Computed values

[r2SCAN+rVV10 with HSE06 band edges] monoclinic AgAuTeSe3 (space group P2_1/m), N atom occupying a Se lattice site, lattice site 2e (0.4, 0.25, 0.35), growth environment where the defect forms most readily: formation energy with Fermi level in mid gap = 3.44 eV
[r2SCAN+rVV10] BiSb2Te4 (space group R-3m), (01-12) surface, ending in Te over Te and Sb: surface energy = 0.36 J/m²
[r2SCAN with HSE06 band edges] antifluorite Mg2C, Sc atom occupying a Mg lattice site, growth conditions most conducive to defect formation: formation energy with Fermi level in mid gap = -0.14 eV
[DFT-r2SCAN] monoclinic Sr4AlNbO8 (space group P2_1/c), (001) surface, AlO termination above O, from the bulk band edges: ionization potential = 4.91 eV
[DFT-HSE06] wurtzite AlN, Au_i migration, charge state +1 (remark: r2SCAN's value in the smaller cell, where this and the later corrections are taken, differs from the larger cell's by 0.26 eV; this method missed its lab check): migration barrier (within the (0 0 1) plane) = 1.13 eV
[r2SCAN+rVV10 with HSE06 band edges] tetragonal SiSe2 (space group I4/mcm), Al atom occupying a Si lattice site: transition level above valence band (0/-1) = 0.74 eV, transition level below conduction band (0/-1) = 1.76 eV
[DFT-r2SCAN] tetragonal La3Ni2P2N3 (space group I4/mmm), (103) surface, half a layer of La termination above La and Ni: outer atoms move out from slab middle (La) = -0.26 Å
[r2SCAN with HSE06 band edges] hexagonal La3MgAlS7 (space group P6_3), Zr atom occupying a La lattice site: unpaired electrons (charge +1) = 0.00, unpaired electrons (charge 0) = 1, unpaired electrons (charge -1) = 2
[r2SCAN+rVV10 with HSE06 band edges] BaIn2Se4 (space group Fddd), interstitial Se: emission width at 300 K (hole capture at charge -2) = 0.37 eV
[DFT-r2SCAN] orthorhombic Cu2GeSe3, dilute Fe solute (remark: it replaces Ge): heat of solution at saturation = 0.21 eV, change of volume = -5.4 Å³ per solute atom, solute moment = 3.5 μB
[RPA+ on HSE06's orbitals] InP, Ga migration by the vacancy mechanism, zinc-blende, on In's site, paired with a vacancy of In, charge -3 (remark: this method missed its lab check): migration barrier (in all three dimensions) = 2.25 eV
[DFT-r2SCAN] tetragonal Ti2Rh (space group I4/mmm), (001) surface, half a layer of Rh termination above Ti: work function = 3.43 eV